First-principles data

trigonal AlCo$_{2}$Si$_{2}$ (space group P3m1, trigonal) by DFT (r2SCAN) => computed electronic band gap 0.00 eV